Computed values

Sc$_2$Zr$_3$Zn$_2$ (R3m, rhombohedral), neutral Zr-on-Sc antisite defect (6-fold site), supercell size: 28 atoms by HISS → density of states within about 0.4 eV of the Fermi level 0.484 states/eV per atom
CeGa$_2$(11$\bar{2}$0) surface (P6/mmm, hexagonal), 4.2 Å thick film by r2SCAN → surface energy 1.3 J/m²
MgSc2Au2 (P4/mbm), (100) surface, 19.1 Å film by BLYP (remark: doubtful: the cells may differ in a second way, such as a distortion that only some of them made, so their differences needn't come from the stated change) → density of states within about 0.2 eV of the Fermi level 0.792 states/eV per atom
Hf$_2$Co$_6$B(111) surface (Fm$\bar{3}$m, cubic), 17.2 Å thick film by N12 → net moment 0.3 μB per atom
Zn$_3$Ga$_2$Si$_3$N$_8$ (Cmm2, orthorhombic), neutral Zn-on-Ga antisite defect (next to 2 N), supercell size: 32 atoms by B1WC → calculated gap between filled and empty levels 0.000 eV
Ag$_3$AsS$_4$ (silver tetrathioarsenate) (Pmn2$_1$, orthorhombic) by HISS → calculated gap between filled and empty levels 2.307 eV
Hf$_2$Pt$_3$(001) surface (I4/mmm, tetragonal), 7.3 Å thick film by PBEsol → surface energy 2.3 J/m²
cubic niobium stannide, Be on the Sn site, on 1 of 8 sublattice sites by MS-B86bl (remark: doubtful: it includes the strain energy of another functional's geometry) → substitution energy 1.7 eV
Co$_2$Al(100) surface (Cmmm, orthorhombic), 6.0 Å thick film by PBEsol → net moment 0.7 μB per atom
Ta2Pd9Au (P4/mmm), neutral Pd vacancy (site 4 of 4), 24-atom cell, from the pure elements by PBEsol → defect formation energy 2.1 eV
Hg2Zn3S4Se (I-4m2), neutral Se-on-Hg antisite, 30-atom cell, from the pure elements by SOGGA11 (remark: doubtful: it includes the strain energy of another functional's geometry) → defect formation energy 2.4 eV
Ti$_2$NbSi$_6$(001) surface (C222, orthorhombic), 19.7 Å thick film by HSE06 → work function 3.8 eV
L12 Ni$_3$Ge, Rh on the Ge site, on 1 of 8 sublattice sites by r2SCAN → lattice constant a 3.539 Å, mean distance from the doped site to its 12 nearest neighbours 2.521 Å, change in volume per atom 0.514 %
NbW$_3$Se$_7$Te (P3m1, trigonal), P on the Se site (site 4 of 7), on 1 of 21 sublattice sites by LDA → density of states within about 0.4 eV of the Fermi level 0.266 states/eV per atom
titanium(IV) oxide-II, Gd on the Ti site, on 1 of 8 sublattice sites by PBEsol → net spin moment of the cell 6.001 μB, largest spin moment on one atom 6.631 μB
TiTa$_5$Ni$_2$ (P$\bar{4}$m2, tetragonal) by AM05 → density of states within about 0.4 eV of the Fermi level 0.798 states/eV per atom